Calculated properties

(S4N4)(SF2)4 (space group I-4) by PBE+D3 -> calculated energy gap 1.1 eV
monoclinic MnTi₂VO₈ (space group Cm) by PBE -> maximum atomic magnetic moment μ_max 2.96 μB, magnetization 0.00 T, lowest energy among non-FM spin configurations, referenced to FM -26 meV per magnetic atom
monoclinic Co(HF₂)₃ (space group C2/m) by r²SCAN+U -> net spin moment 0.0 μB/atom
orthorhombic Al₂TaO₅F (space group Pmn2₁) by r²SCAN+D4 -> atomic volume 10 Å^3/atom
FeVMoO7 (space group P-1) by r2SCAN -> net spin moment 0.0 μB/atom
tetragonal Ba₂RhN₂ (space group I4/mmm) by r2SCAN -> maximum atomic magnetic moment μ_max 0.39 μB, magnetization 0.10 T, absolute DOS spin polarization at EF 100 %, lowest energy among non-FM spin configurations, referenced to FM 17 meV per magnetic atom
hexagonal actinium chloride (space group P6₃/m) by HSE06 -> calculated energy gap 6.4 eV
rhombohedral RbAuI₂ (space group R3̄m) by PBE -> atomic volume 64 Å^3/atom